Computed values

Ga2 Ir2 Ta2 Zr1 [R-3m] by OFR2 (remark: doubtful: it includes the strain energy of another functional's geometry) -> formation energy from the elements -0.58 eV per atom
Bi3 P1 Sn2 Zn2 [C2] by r2SCAN (remark: doubtful: it includes the strain energy of another functional's geometry) -> formation energy from the elements -0.01 eV per atom
Cr1 Cu2 S4 [P-42m], 2D sheet, 1 layer thick by r2SCAN+rVV10 -> formation energy from the elements -0.42 eV per atom
BiF2Cl [Cmcm] by PET-MAD-S 1.6 (machine-learned potential) -> formation energy from the elements -2.13 eV per atom
ZrGeO4 [P21/c] by SevenNet-l3i5 (machine-learned potential) -> formation energy from the elements -2.38 eV per atom
B1 Ni2 Pd1 [Cmcm] by LDA (remark: doubtful: it includes the strain energy of another functional's geometry) -> formation energy from the elements -0.26 eV per atom
Ni1 Rh1 Y4 [C2/c] by HSE06 (remark: doubtful: it includes the strain energy of another functional's geometry) -> formation energy from the elements -0.48 eV per atom
Lu1 P5 Y4 [I4/m] by HSE06 (remark: doubtful: it includes the strain energy of another functional's geometry) -> formation energy from the elements -1.83 eV per atom